TiZnSb in P4/nmm, no. 129
functional: LDA
enthalpy of formation: -0.19 eV atom⁻¹

LiHg2AlSe4 in I-4
functional: AM05
remark: doubtful: it includes the strain energy of another functional's geometry
enthalpy of formation: -0.62 eV atom⁻¹

Sr2YScAg4Zn2 in C222
functional: PET-OMat-S (machine-learned potential)
min. optical phonon freq. at Γ (imag. as negative): 21.00 1/cm

SrZn2SiAs in I4mm
functional: LDA
DOS near E_F (about ±0.2 eV): 0.354 states/eV per atom